## TiN (Fm-3m), diffusion of interstitial aluminum
r²SCAN results
net atomic charge of Al from Bader analysis, lowest-energy state: 2.43 e
m_Al, lowest-energy state: 0.0 μ_B
relaxation volume in the lowest-energy state: 18.6 Å^3
d_min(Al-N) in the lowest-energy configuration: 1.80 Å
d_min(Al-Ti) in the lowest-energy configuration: 2.27 Å

## bare Al(111), surface Al atom (bonded to 9 Al, and to Ru of the adsorbate; 0.2 Å above the adsorbate-free surface's top heavy atom; one of 3 alike) beside the adsorbed product of the step Ru(dmbd)(CO)3 → Ru(dmbd)(CO)2* + CO* (dmbd = 2,3-dimethylbutadiene), coverage 0.91 per nm²
r2SCAN on r2SCAN+rVV10 geometries results
remark: the product may have lower forms
Bader effective charge of aluminum in the ground state: 0.31 e
Al Bader charge (core-hole state, incl. hole charge): -1.05 e

## bare, unpassivated (0001) surface of the α polymorph of Al2O3, surface Al atom (bonded to 3 O, and to Cl of the adsorbate; 0.6 Å above the adsorbate-free surface's top heavy atom; one of 3 alike) beside reacted PCl3 (split into P (on O) and 3 × Cl (on Al)), 0.73 nm⁻² coverage
r2SCAN on r2SCAN+rVV10 geometries results
remark: other products may be lower
Bader effective charge of aluminum in the ground state: 2.46 e
Al Bader charge (core-hole state, incl. hole charge): 2.87 e

## extra Al atom in organosilicate glass (SiCOH) whose bridges are one-quarter CH2, q = 0 e, averaged over the simulation cells
r²SCAN results
remark: the glass is a bond-switching model
Al Bader charge, initial configuration of migration: 1.63 e
total spin moment at the initial state (IS) of the hop: 1 μ_B
distance from Al to its nearest atom at the start of migration: 1.61 Å
elastic strain energy of the glass network at the start of migration: 4.91 eV

## Ti2CN (I41/amd), interstitial aluminum, ordered alloy
r²SCAN results
partial charge on aluminum from Bader analysis: 2.37 e
atomic magnetic moment of aluminum: 0.0 μ_B
trace of the relaxation volume tensor: 19.5 Å^3
closest Al-N contact: 1.82 Å
closest Al-C contact: 1.89 Å
closest Al-Ti contact: 2.24 Å

## bare NiAl(110), surface Al atom (bonded to 6 Ni and Al, and to N of the adsorbate; 0.3 Å above the adsorbate-free surface's top heavy atom; one of 2 alike) beside intact adsorbed Sn(NMe2)4, coverage 1.08 per nm²
r2SCAN on r2SCAN+rVV10 geometries results
remark: partly dissociated, with a bond stretched by over 18%
Bader effective charge of aluminum in the ground state: 1.80 e
Al Bader charge (core-hole state, incl. hole charge): 0.49 e
initial-state Al 2p3/2 CLS range over like atoms (max − min): 0.12 eV

## RuAl (Pm-3m), aluminum replacing ruthenium at the fault corresponding to the peak of the [001](110) GSFE curve
r²SCAN results
remark: this method probably overstates the magnetism
Q_Bader(Al), site nearest the fault plane: 0.95 e
nearest-neighbour distance of Al at the site closest to the fault plane: 2.641 Å
net atomic charge of Al from Bader analysis, far from the fault: 0.84 e
nearest-neighbor distance of Al far from the fault: 2.715 Å

## beta-Si3N4, nitrogen vacancy next to aluminum incorporated on the silicon sublattice, charge 0, on the N site with 3 Si at 1.73 Å, atom: Al with 3 N at 1.81 Å, part of the defect
r²SCAN results
remark: the vacancy's electrons may be shared out unevenly
ground-state partial charge on aluminum from Bader analysis: 2.34 e

## one Al atom on free-standing monolayer 1T-TiS2 with two S vacancies, one in each face and as close as they can be, where it lands
r2SCAN+rVV10 results
atoms-in-molecules (AIM) charge on Al: 1.28 e
shortest aluminum–sulfur distance: 2.42 Å

## (2×1)-reconstructed Si(100) surface with each dimer atom capped by one Cl, Al atom (in CH3AlCl; bonded to C and Cl, and to Cl of the surface) of reacted AlMe2Cl (split into CH3AlCl2 (with Cl from the slab, with no bond to the surface) and CH3 (on Si)), 0.85 nm⁻² coverage
r2SCAN on r2SCAN+rVV10 geometries results
remark: other products may be lower
Bader effective charge of aluminum in the ground state: 2.31 e
Al Bader charge (core-hole state, incl. hole charge): 2.36 e
adsorbate's uptake of Bader electrons in response to core ionisation (overstates the charge transfer): 0.36

## single Al atom on free-standing graphene with a single C vacancy (biaxial tension, 2%), at the site where it adsorbs
r2SCAN+rVV10 results
atoms-in-molecules (AIM) charge on Al: 2.27 e
shortest aluminum–carbon distance: 1.82 Å

## pristine AlN(10-10), surface Al atom (bonded to 3 N, and to C of the adsorbate; 0.1 Å above the adsorbate-free surface's top heavy atom) beside reacted CF2 (split into CF (on Al and N) and F (on Al)), 1.08 nm⁻² coverage
r2SCAN on r2SCAN+rVV10 geometries results
remark: other products may be lower
Bader effective charge of aluminum in the ground state: 2.36 e
Al Bader charge (core-hole state, incl. hole charge): 2.52 e

## one Al atom on free-standing monolayer 1T-HfSe2 with two Se vacancies, one in each face and as close as they can be, where it lands
r2SCAN+rVV10 results
atoms-in-molecules (AIM) charge on Al: 0.41 e
shortest aluminum–selenium distance: 2.50 Å
shortest aluminum–hafnium distance: 2.75 Å

## InGaZnO4 (P2/m), zinc vacancy next to aluminum incorporated on the gallium sublattice, Ga and Zn ordered in rows, charge -2, atom: Al with 5 O at 1.76 to 2.10 Å, part of the defect
r²SCAN results
ground-state partial charge on aluminum from Bader analysis: 2.50 e

## W2C (P-31m), Al migration by the vacancy mechanism, on W's site, paired with a vacancy of W
r²SCAN results
Bader charge on Al at the saddle point: 2.23 e
Al magnetic moment at the saddle point: 0.0 μ_B
transition-state relaxation volume: -5.4 Å^3
d_min(Al-C) at the TS: 2.05 Å
d_min(Al-W) at the TS: 2.63 Å

## aluminum interstitial in amorphous Al3O3N, q = +3 e, averaged over the simulation cells
r²SCAN results
remark: a learned potential made the glass
Al Bader charge, initial configuration of migration: 2.55 e
total spin moment at the initial state (IS) of the hop: 0 μ_B
distance from Al to its nearest atom at the start of migration: 1.75 Å
elastic strain energy of the glass network at the start of migration: 7.17 eV